First-principles data

BaS3 (P-421m, #113) / r2SCAN+rVV10 / density ρ: 3.95 g/cc / formation energy ΔE_cp relative to the most competing phases: -53 meV per atom / E_coh: 4.18 eV atom⁻¹ [observed: density = 3.94 g/cm³ (single crystal, X-ray density, X-ray diffraction)]